[MGGAC] Ta-Pd compound TaPd (P4/nmm), (110) surface, film 4.6 angstroms in thickness: vacuum work function = 4.36 eV
[WC] RbMgBO3 (P213), neutral O vacancy, 24-atom cell: calculated maximum gap around the Fermi energy = 2.704 eV, calculated energy separation between the highest filled and lowest empty states = 2.704 eV
[HSEsol] Ca2AuCu (P4/mmm), neutral Au vacancy, 32-atom cell: N(E) within ~0.4 eV of E_F = 0.569 states/eV per atom
[TASK] Sc-Zr-In-Ga compound ScZrInGa (P4mm), (110) surface, film 4.3 angstroms in thickness: vacuum work function = 3.24 eV